Calculated properties

Formula; System; Theory; Remark; C_Q(¹⁷O) [MHz]; EFG asymmetry parameter η
a-InGaZnO4 model prepared by cooling at 270 K/ps; O atom (bonded to 2 In and 1 Ga at 1.90 to 2.42 Å), melt-quench model no. 3, without defects; r2SCAN; "such values missed their lab check; a learned potential made the glass; the sign means little, as η is near 1"; -3.93; 0.99